Within rev-vdW-DF2, the (010) surface plane of titanium niobium silicide TiNbSi$_{2}$ (Immm, #71) (8.9 Å thick film) (remark: doubtful: it includes the strain energy of another functional's geometry) is found to have a specific surface energy of 1.55 J/m². Within PBE, the (100) surface plane of palladium nickel germanide PdNiGe$_{2}$ (Pmn2$_{1}$, #31) (5.3 Å thick film) is found to have a specific surface energy of 1.10 J/m². The (100) surface plane of lanthanum palladium antimonide LaPd$_{2}$Sb$_{2}$ (P4/nmm, #129) (4.7 Å thick film) was studied in PET-MAD-S 1.6 (machine-learned potential), where its specific surface energy equals 0.68 J/m². The (100) surface plane of orthorhombic platinum monosilicide (Pnma, #62) (8.4 Å thick film) was studied in PBEsol, where its specific surface energy equals 1.78 J/m².